Q: What does r2SCAN ΔSCF on r2SCAN+rVV10 geometries give for a C atom (bonded to H and 2 C, and to Mo of the surface; C-C 1.48 to 1.50 Å, C-surface Mo 2.15 Å) of intact adsorbed Mo(C6H6)2 on Mo(110) (clean surface) (areal coverage of 0.89 per square nanometer) (remark: not checked against measurements; partly dissociated, with a bond stretched by over 18%)?
A: The core-level C 1s binding-energy shift (relative to C bonded to H, 2 C and Mo in gaseous Mo(C6H6)2, after adding the adsorbate-free surface's work function) is -1.77 eV, the initial-state part of the C 1s shift (relative to C bonded to H, 2 C and Mo in gaseous Mo(C6H6)2, after adding the adsorbate-free surface's work function) is 0.59 eV and the final-state (screening) part of the C 1s shift (relative to C bonded to H, 2 C and Mo in gaseous Mo(C6H6)2, after adding the adsorbate-free surface's work function) is -2.36 eV.